Computed values

Task: estimate the transition-state theory on r2SCAN+rVV10 result for the reaction MoCl5 → MoCl4* + Cl* at a full inhibitor layer of aniline (bound by aniline → C6H6N* + ½ H2; 3.4 per nm²), less one molecule per cell, on bare WC(0001), ending in W (0.88 nm² cell, gas at 10 Pa) (remark: not checked against measurements; from a constrained structure, not a true saddle; the true top may be higher; with estimated vibrations).
Answer: Arrhenius activation energy of the surface reaction starting from the adsorbed state at 400 °C 0.59 eV, log10 of the forward prefactor in s⁻¹ at 400 °C, with the adsorbed state as the initial state 13.2, log10 of the rate constant from the adsorbed state in s⁻¹ at 400 °C 8.8, log10 k_r (reverse reaction, k_r in s⁻¹) at 400 °C 11.0 and log10 of the site-normalized forward reaction rate in s⁻¹ at 400 °C, treating the reaction as irreversible 4.1

Q: What does transition-state theory on rev-vdW-DF2//r2SCAN+rVV10 give for the reaction O-H* + WF6 → O-WF5* + HF at a full inhibitor layer of bis(dimethylamino)dimethylsilane (bound by SiMe2(NMe2)2 + H* → SiC4H12N* + C2H7N; 2.1 per nm²), less one molecule per cell, on amorphous SiO2 film surface with an areal OH density of 4.1/nm² (1.45 nm² cell, gas at 10 Pa) (remark: not checked against measurements; one patch of a glass that a learned potential made; the reference layer relaxed to a lower form; the slab has a lower form; with estimated vibrations)?
A: The Arrhenius activation energy of the surface reaction starting from the adsorbed state at 400 °C is 1.03 eV, the log10 of the rate constant from the adsorbed state in s⁻¹ at 400 °C is 3.5, the log10 k_r (reverse reaction, k_r in s⁻¹) at 400 °C is 10.9 and the log10 of the fraction of impinging molecules that react at 400 °C is -10.7.

Q: What does transition-state theory on HSE06-D3(BJ)//r2SCAN+rVV10 give for the reaction O-H* + HfCl4 → O-HfCl3* + HCl at a full inhibitor layer of acetic acid (bound by AcOH + OH* → C2H3O2* + H2O; 3.4 per nm²), less one molecule per cell, on amorphous WO3 with 4.1 OH/nm² (model of the native oxide on W) (1.46 nm² cell, gas at 10 Pa) (remark: not checked against measurements; a structure isn't fully relaxed; one patch of a glass that a learned potential made; with estimated vibrations)?
A: The Arrhenius activation energy of the surface reaction starting from the adsorbed state at 250 °C is 1.02 eV and the log10 of the rate constant from the adsorbed state in s⁻¹ at 250 °C is 3.3.

Task: estimate the transition-state theory on rev-vdW-DF2//r2SCAN+rVV10 result for the reaction [C2H5O]* + MoCl5 → Cl* + [C2H5O]MoCl4 at a full inhibitor layer of ethanol (bound by EtOH → C2H5O* + ½ H2; 5.7 per nm²) on bare Ru(0001) (1.57 nm² cell, gas at 10 Pa) (remark: not checked against measurements; a lower path may exist; from a constrained structure, not a true saddle; the adsorbed precursor is ionized, so this holds only at about one per cell; the products lie above the transition state; the top may be a constrained point on the way into the layer; with estimated vibrations).
Answer: Arrhenius activation energy of the surface reaction starting from the adsorbed state at 400 °C 1.00 eV and log10 of the rate constant from the adsorbed state in s⁻¹ at 400 °C 4.7

Q: What does transition-state theory on r2SCAN+rVV10 give for the reaction N-H* + HfCp(NMe2)3 → N-Hf(C5H5)(NMe2)2* + HNMe2 (HfCp(NMe2)3 = (cyclopentadienyl)tris(dimethylamido)hafnium) at a full inhibitor layer of 1,2,4-triazole (bound by triazole + NH2* → C2H2N3* + NH3; 3.4 per nm²) on a-Si3N4 slab terminated by NH2 (4.3 nm⁻²) and NH (4.3 nm⁻²) (1.16 nm² cell, gas at 10 Pa) (remark: not checked against measurements; an unconfirmed saddle; its edge-sharing tetrahedra may be unusually reactive; one patch of a glass that a learned potential made; the slab has a lower form; with estimated vibrations)?
A: The Arrhenius activation energy of the surface reaction starting from the adsorbed state at 250 °C is 0.61 eV, the log10 of the forward prefactor in s⁻¹ at 250 °C, with the adsorbed state as the initial state is 13.1, the log10 of the rate constant from the adsorbed state in s⁻¹ at 250 °C is 7.2 and the log10 of the fraction of impinging molecules that react at 250 °C is -6.1.

Q: What does transition-state theory on optB88-vdW//r2SCAN+rVV10 give for the reaction MoF6 → MoF5* + F* at a full inhibitor layer of acetylacetone (enol) (bound by Hacac → C5H7O2* + ½ H2; 3.4 per nm²) on bare TiN(100) (1.78 nm² cell, gas at 10 Pa) (remark: not checked against measurements; each molecule is taken to wait as the bound ion; from a constrained structure, not a true saddle; its electronic state is in doubt; the adsorbed precursor is ionized, so this holds only at about one per cell; the top may be a constrained point on the way into the layer; with estimated vibrations)?
A: The Arrhenius activation energy of the surface reaction starting from the adsorbed state at 400 °C is 1.66 eV, the log10 of the rate constant from the adsorbed state in s⁻¹ at 400 °C is -0.3 and the log10 of the site-normalized forward reaction rate in s⁻¹ at 400 °C, treating the reaction as irreversible is -1.3.

Task: estimate the transition-state theory on r2SCAN+rVV10 result for the reaction O-H* + Hf(OtBu)4 → O-Hf(OtBu)3* + tBuOH (Hf(OtBu)4 = tetrakis(tert-butoxo)hafnium) on amorphous HfO2 film surface with an areal OH density of 6.7/nm² (2.39 nm² cell, gas at 10 Pa) (remark: this method missed its lab check on sticking probabilities; one patch of a glass that a learned potential made).
Answer: Arrhenius activation energy of the surface reaction starting from the adsorbed state at 250 °C 0.32 eV, log10 of the forward prefactor in s⁻¹ at 250 °C, with the adsorbed state as the initial state 13.3, log10 of the rate constant from the adsorbed state in s⁻¹ at 250 °C 10.3 and log10 of the fraction of impinging molecules that react at 250 °C 0.0

Q: What does transition-state theory on rev-vdW-DF2//r2SCAN+rVV10 give for the reaction [C2H5O]* + MoOCl4 → Cl* + [C2H5O]MoOCl3 at a full inhibitor layer of ethanol (bound by EtOH + OH* → C2H5O* + H2O; 5.4 per nm²), less one molecule per cell, on amorphous Al2O3 with 7.2 OH per nm² (1.11 nm² cell, gas at 10 Pa) (remark: not checked against measurements; an unconfirmed saddle; one patch of a glass that a learned potential made; the slab has a lower form; with estimated vibrations)?
A: The Arrhenius activation energy of the surface reaction starting from the adsorbed state at 400 °C is 0.64 eV, the log10 of the rate constant from the adsorbed state in s⁻¹ at 400 °C is 8.4 and the log10 of the fraction of impinging molecules that react at 400 °C is -3.6.

Task: estimate the transition-state theory on rev-vdW-DF2//r2SCAN+rVV10 result for the reaction Ru(EtCp)2 → C14H17Ru* + H* (by C-H scission; Ru(EtCp)2 = bis(ethylcyclopentadienyl)ruthenium) on pristine Co(0001) (0.84 nm² cell, gas at 10 Pa) (remark: this method missed its lab check on sticking probabilities; a lower, reacted state exists; crowded by its periodic images; the saddle may be that of another motion; with estimated vibrations).
Answer: Arrhenius activation energy of the surface reaction starting from the adsorbed state at 250 °C 0.58 eV, log10 of the rate constant from the adsorbed state in s⁻¹ at 250 °C 6.8, log10 k_r (reverse reaction, k_r in s⁻¹) at 250 °C 3.4 and log10 of the fraction of impinging molecules that react at 250 °C -1.2

Q: What does transition-state theory on ωB97M-V//r2SCAN+rVV10 give for the reaction Ru(dmbd)(CO)3 → RuC9H10O3* (in which its C bonds to the surface's O; Ru(dmbd)(CO)3 = tricarbonyl(2,3-dimethylbutadiene)ruthenium) on hydroxylated monoclinic ZrO2(-111), with 4.5 bridging OH per nm² (1.33 nm² cell, gas at 10 Pa) (remark: r2SCAN+rVV10 missed its lab check on sticking probabilities; with estimated vibrations)?
A: The Arrhenius activation energy of the surface reaction starting from the adsorbed state at 250 °C is 1.09 eV, the log10 of the rate constant from the adsorbed state in s⁻¹ at 250 °C is 0.3, the log10 k_r (reverse reaction, k_r in s⁻¹) at 250 °C is 5.0 and the log10 of the site-normalized forward reaction rate in s⁻¹ at 250 °C, treating the reaction as irreversible is -4.7.

Task: estimate the transition-state theory on optB88-vdW//r2SCAN+rVV10 result for the reaction Hf(NEtMe)4 → C12H31HfN4* + H* (by C-H scission; Hf(NEtMe)4 = tetrakis(ethylmethylamido)hafnium) at a full inhibitor layer of butanal (bound by butanal → C4H7O* + ½ H2; 4.0 per nm²) on pristine W(110) (1.48 nm² cell, gas at 10 Pa) (remark: not checked against measurements; an unconfirmed saddle; with estimated vibrations).
Answer: Arrhenius activation energy of the surface reaction starting from the adsorbed state at 250 °C 1.91 eV, log10 of the rate constant from the adsorbed state in s⁻¹ at 250 °C -9.0, log10 k_r (reverse reaction, k_r in s⁻¹) at 250 °C 8.8 and log10 of the fraction of impinging molecules that react at 250 °C -21.6

Q: What does transition-state theory on optB88-vdW//r2SCAN+rVV10 give for the reaction Mo(NtBu)2(NMe2)2 → Mo(NtBu)2(NMe2)* + NMe2* (Mo(NtBu)2(NMe2)2 = bis(tert-butylimido)bis(dimethylamido)molybdenum) at a full inhibitor layer of 3-hexyne (bound by hexyne → C6H9* + ½ H2; 3.3 per nm²), less one molecule per cell, on bare Mo(110) (1.54 nm² cell, gas at 10 Pa) (remark: not checked against measurements; from a constrained structure, not a true saddle; with estimated vibrations)?
A: The Arrhenius activation energy of the surface reaction starting from the adsorbed state at 250 °C is 3.06 eV, the log10 of the rate constant from the adsorbed state in s⁻¹ at 250 °C is -21.0 and the log10 of the fraction of impinging molecules that react at 250 °C is -30.5.